Task: estimate the r2SCAN result for tetragonal intermetallic Ca2Au5Al2 (P4/mmm, tetragonal).
Answer: ε″ (interband, 0.5 eV) 69, ε″ (interband, 0.75 eV) 63, ε″ (interband, 1 eV) 34, ε″ (interband, 1.25 eV) 28, ε″ (interband, 1.5 eV) 18 and ε″ (interband, 2 eV) 14

Q: What does r2SCAN give for tetragonal lanthanum platinum aluminum boride La2Pt6AlB (I4mm, tetragonal)?
A: The ε″ (interband, 3 eV) is 15 and the ε″ (interband, 5 eV) is 6.8.

Q: What does r2SCAN give for monoclinic intermetallic Mg7Pd2Zn2 (C2/m, monoclinic)?
A: The ε″ (interband, 0.5 eV) is 70, the ε″ (interband, 0.75 eV) is 52, the ε″ (interband, 1 eV) is 39, the ε″ (interband, 1.25 eV) is 33, the ε″ (interband, 1.5 eV) is 29 and the ε″ (interband, 2 eV) is 17.

Q: What does r2SCAN give for CaIn2Sn6 (C2/m)?
A: The ε″ (interband, 0.5 eV) is 156, the ε″ (interband, 0.75 eV) is 111, the ε″ (interband, 1 eV) is 82, the ε″ (interband, 1.25 eV) is 59, the ε″ (interband, 1.5 eV) is 43 and the ε″ (interband, 2 eV) is 26.

Task: estimate the r2SCAN result for tetragonal YPdBC (P4/nmm, tetragonal).
Answer: ε″ (interband, 0.5 eV) 6.7, ε″ (interband, 0.75 eV) 7.5, ε″ (interband, 1 eV) 9.8, ε″ (interband, 1.25 eV) 13, ε″ (interband, 1.5 eV) 12 and ε″ (interband, 2 eV) 14

Task: estimate the r2SCAN result for orthorhombic intermetallic Ca6CuZn5 (Cmmm, orthorhombic).
Answer: ε″ (interband, 3 eV) 7.0 and ε″ (interband, 5 eV) 4.1

Q: What does r2SCAN give for Ba2NiPt3Sb4 (P-4m2)?
A: The ε″ (interband, 0.5 eV) is 40, the ε″ (interband, 0.75 eV) is 28, the ε″ (interband, 1 eV) is 29, the ε″ (interband, 1.25 eV) is 20, the ε″ (interband, 1.5 eV) is 12 and the ε″ (interband, 2 eV) is 11.

Q: What does r2SCAN give for tetragonal intermetallic LaCuGa3 (I-4m2, tetragonal)?
A: The ε″ (interband, 3 eV) is 16 and the ε″ (interband, 5 eV) is 8.9.

Q: What does r2SCAN give for Ta4VRu3 (P4/mmm)?
A: The ε″ (interband, 0.5 eV) is 56, the ε″ (interband, 0.75 eV) is 48, the ε″ (interband, 1 eV) is 42, the ε″ (interband, 1.25 eV) is 39, the ε″ (interband, 1.5 eV) is 36 and the ε″ (interband, 2 eV) is 35.

Task: estimate the r2SCAN result for HfZr2Rh (Cmcm).
Answer: ε″ (interband, 3 eV) 16 and ε″ (interband, 5 eV) 10

Q: What does r2SCAN give for Fe6AlSn (P4/mmm)?
A: The ε″ (interband, 3 eV) is 15 and the ε″ (interband, 5 eV) is 6.6.

Task: estimate the r2SCAN result for tetragonal intermetallic NaMg4Pd5 (P4/mmm, tetragonal).
Answer: ε″ (interband, 3 eV) 6.4 and ε″ (interband, 5 eV) 3.7